hafnium titanium sulfide (Hf3TiS8), 2D slab by r2SCAN meta-GGA -> lattice parameter a 6.214 Å, length of lattice vector b 7.182 Å, mean nearest-neighbour (NN) spacing 2.487 Å, thickness excluding van der Waals radii 2.893 Å, mean Hf–neighbor distance (6 nearest neighbors) 2.533 Å
GaAs, (10-10) film, about 10 Å thick, with N for the outermost As by DFT (PBE) -> ionization potential 4.72 eV
Ge2 Se1 Sn1 Te2 in Cm by MACE-MPA-0 (machine-learned potential) -> lowest optical phonon frequency at Γ (imaginary shown as negative) 58.82 1/cm
tetragonal WSi2 in I4/mmm, (001) surface, 3.9 Å film by DFT (PBEsol) -> work function φ 4.52 eV; vs lab value: WSi2 (I4/mmm): work function 4.7 eV (approximate mid-value of reported values)
scandium indium nitride (Sc2InN3) in P2_1/m by RPBE (remark: doubtful: it includes the strain energy of another functional's geometry) -> formation enthalpy -0.95 eV per atom
ThNiIn intermetallic in P-62m, (10-10) surface plane, 6.3 Å film by r2SCAN meta-GGA -> surface energy γ 1.52 J/m²
MoSi7C8 in R3m by DFT (PBEsol) -> electronic density of states near the Fermi level (within about 0.4 eV) 0.140 states/eV per atom
indium gallium selenide (InGaSe2) in P-3m1 by PET-OMat-S+D3(BJ) (machine-learned potential) -> volume per atom 27.0 Å³ per atom
Mg1 O3 Si1 (100) surface in C2/m, 5.2 Å film by DFT (PBEsol) -> electron affinity (EA) 3.45 eV
CsFeSe2 in Immm, neutral Cs vacancy, 32-atom cell, from the pure elements by DFT (PBE) -> ΔE_f 2.28 eV
hafnium tantalum carbide (HfTa3C4) in Pm-3m, N_{C} defect (next to 6 Ta), 1 in 16 by r2SCAN meta-GGA (remark: doubtful) -> ΔE_sub -1.09 eV
In5 P3 Sb2 in I-4m2 by PET-OMAD-S (machine-learned potential) -> Hill shear modulus 22.71 GPa, Young's modulus (Voigt–Reuss–Hill average) 59.71 GPa, elastic constant C11 89.73 GPa, elastic constant C12 27.22 GPa, elastic constant C13 44.17 GPa, elastic constant C33 71.91 GPa
HfZr intermetallic in P-6m2, (11-20) surface plane, 6.3 Å film by DFT (PBE) (remark: doubtful: it includes the strain energy of another functional's geometry) -> surface energy γ 1.78 J/m²
tantalum niobium antimonide (TaNbSb2) in Imm2, (010) surface plane, 9.3 Å film by LAK -> work function φ 4.61 eV
vacancy-ordered double perovskite Rb2TeBr6, V_{Br}^× defect, 36-atom cell by r2SCAN meta-GGA -> total magnetic moment per cell 0.999 Bohr magnetons, largest on-site spin moment 0.358 Bohr magnetons
W4S3Se3Te2 in P3m1, Bi substituting for Te (site 1 of 2), 1 in 6 by r2SCANh (remark: doubtful: the moment doesn't fit the electron count, so bands are partly filled on this k-mesh) -> calculated largest gap near E_F 0.393 eV, calculated HOMO-LUMO gap 0.000 eV, total magnetic moment per cell 0.500 Bohr magnetons, largest on-site spin moment 0.117 Bohr magnetons